Calculated properties

* TiSi2 (space group Cmcm, No. 63), V_Ti–N complex, N coordinated by 3 Si and 1 Ti, vacancy formation energy included, N referenced to N2 gas and removed Ti to elemental Ti: RPBE on rescaled r2SCAN geometries (remark: not checked against measurements) heat of solution without zero-point correction 3.11 eV, solution energy E_sol with r²SCAN ZPE 3.15 eV
* glassy GeSe2, one He atom, most favorable site in one cell, center to nearest glass atom 3.45 Å before insertion, shortest contact after insertion 3.47 Å for He–Se: r2SCAN on r2SCAN+rVV10 geometries (remark: not checked against measurements; a learned potential made the glass) energy of solution from the gas phase (negative if energetically favourable) 0.02 eV
* IrAl (space group Pm-3m), La on Ir's site: optB86b-vdW on r2SCAN geometries (remark: not checked against measurements; may not be converged with the cell's size) defect formation energy of dissolved La, chemical potentials fixed by bulk La and bulk Ir 5.76 eV
* Ru2Al3 (space group I4/mmm, No. 139), manganese dopant on an aluminum site (Mn_Al), most favorable crystallographically distinct site, rich conditions limited only by the pure elements or spontaneous vacancies, no other intermetallics or compounds included: PBEsol on r2SCAN geometries (remark: not checked against measurements) solution energy of Mn under Ru-rich conditions, relative to bulk Mn 0.19 eV, solution energy of Mn under Al-rich conditions, relative to bulk Mn 1.30 eV
* WSi2 (space group I4/mmm), Re on Si's site, rich limits set by the pure elements or spontaneous vacancies, ignoring other compounds: optB86b-vdW on r2SCAN geometries (remark: not checked against measurements; may not be converged with the cell's size) solution energy of Re under W-rich conditions, relative to bulk Re 3.45 eV, solution energy of Re under Si-rich conditions, relative to bulk Re 3.91 eV
* Mo3Si (space group Pm-3n), interstitial B, most stable site, B next to 1 Si and 4 Mo, B taken from B2H6 with release of H2: r²SCAN (remark: not checked against measurements) heat of solution without zero-point correction 3.57 eV, dissolution energy including zero-point vibrational energy 3.24 eV
* Ti5Si3 (space group P63/mcm), interstitial Cd: optB86b-vdW on r2SCAN geometries (remark: not checked against measurements; it pushes an atom of Si off its site) solution energy of Cd relative to bulk Cd 2.23 eV
* IrSi (space group Pnma, No. 62), chlorine interstitial (Cl_i), preferred site, Cl chemical potential from Cl2(g): r2SCAN+rVV10 on rescaled r2SCAN geometries (remark: not checked against measurements; the small cell strains the interstitial, raising its energy) heat of solution without zero-point correction 4.70 eV, solution energy E_sol with r²SCAN ZPE 4.75 eV
* Ti3SiC2 (space group P63/mmc), interstitial Sb: r²SCAN (remark: not checked against measurements; it pushes an atom of Si off its site) solution energy of Sb relative to bulk Sb 1.45 eV
* Nb2N (space group P-31m, No. 162), germanium dopant on a nitrogen site (Ge_N), most favorable crystallographically distinct site, rich conditions limited only by the pure elements or spontaneous vacancies, no other intermetallics or compounds included: optB86b-vdW on r2SCAN geometries (remark: not checked against measurements) solution energy of Ge under Nb-rich conditions, relative to bulk Ge 2.45 eV, solution energy of Ge under N-rich conditions, relative to bulk Ge 5.60 eV
* MoN (space group Pnma, No. 62), oxygen interstitial (O_i), most stable configuration, O on the site of a displaced N atom, 6 Mo and 4 N neighboring O, host N left off lattice positions, O from H2O with H2 evolution: r²SCAN (remark: not checked against measurements; the defect's cell may have distorted, which slightly raises its energy; the lowest interstitial has a host atom off its site, which may take a high barrier to reach; in the undisturbed crystal it would dissolve less, bind to vacancies much more strongly and perhaps move faster) heat of solution without zero-point correction 3.33 eV, dissolution energy including zero-point vibrational energy 3.09 eV
* WC (space group P-6m2, No. 187), zirconium dopant on a tungsten site (Zr_W): optB86b-vdW on r2SCAN geometries (remark: not checked against measurements; may not be converged with the cell's size) defect formation energy of dissolved Zr, chemical potentials fixed by bulk Zr and bulk W 0.94 eV